Calculated properties

## SrMnSi2O6 (C2/c)
r2SCAN+U results
remark: without LO-TO splitting
highest optical phonon frequency at Γ: 1048 cm⁻¹

## P2PdSi3 (P1, No. 1), holes in the valence band
r2SCAN+SOC results
remark: The undoped crystal's own electrons and holes change the coefficient by 10 μV/K or more up to 10¹⁸ per cm³ at 300 K, up to 10¹⁹ at 600 K and up to 10²⁰ at 900 K, and the second set's often at heavier doping and lower temperature too. Those values, of which some even have their sign reversed, hang on the gap, and on giving electrons and holes the same relaxation time. r2SCAN usually makes a gap too narrow. HSE06 gives these bands a gap of 0.35 eV
Seebeck coefficient α for a doping density of 1e+18/cm³ at 600 K: -1 μV/K
Seebeck coefficient α for a doping density of 1e+19/cm³ at 600 K: 114 μV/K
Seebeck coefficient α for a doping density of 1e+20/cm³ at 600 K: 199 μV/K
Seebeck coefficient α for a doping density of 1e+21/cm³ at 600 K: 81 μV/K

## CuMnO6Te (P4_2nm, No. 102)
r2SCAN+U results
O c-axis RMS displacement at 298 K: 0.067 Å
u_rms,⊥c(O, 298 K): 0.081 Å

## BaCaMgSb2 (Cmc2_1, No. 36), holes in the valence band
r2SCAN+SOC results
remark: The undoped crystal's own electrons and holes change the coefficient by 10 μV/K or more up to 10¹⁸ per cm³ at 600 K and up to 10¹⁹ at 900 K, and the second set's often at heavier doping and lower temperature too. Those values hang on the gap, and on giving electrons and holes the same relaxation time. r2SCAN usually makes a gap too narrow. HSE06 gives these bands a gap of 0.64 eV
peak thermoelectric power factor per relaxation time at 300 K: 2.6 ×10¹⁰ W/(m K² s)
peak thermoelectric power factor per relaxation time at 600 K: 7.8 ×10¹⁰ W/(m K² s)
peak thermoelectric power factor per relaxation time at 900 K: 15 ×10¹⁰ W/(m K² s)